r²SCAN gives ordered Mg0.25Cd0.5Hg0.25Te [P3m1, #156] a hole effective mass m_h* harmonically averaged over directions of 0.200 m_0, a VRH shear modulus G of 13.54 GPa, a polycrystalline Young's modulus (Hill) of 36.46 GPa, an elastic constant C11 of 58.95 GPa and an elastic constant C12 of 32.91 GPa. LDA (VWN) gives LiCaH3 [Pm-3m, #221] a hole effective mass m_h* harmonically averaged over directions of 0.238 m_0. r2SCAN+D3(BJ)-ATM gives C10H10Cl4N2Zn [P2_1/c, #14] (remark: doubtful) a hole effective mass m_h* harmonically averaged over directions of 4.404 m_0. GGA-PBEsol gives SrPb3Zr2S4Te4 [Amm2, #38] (cell parameters taken from Ba3SrZr2S4Te4) (remark: doubtful: the gap is so narrow that the bands may be inverted) a hole effective mass m_h* harmonically averaged over directions of 0.496 m_0.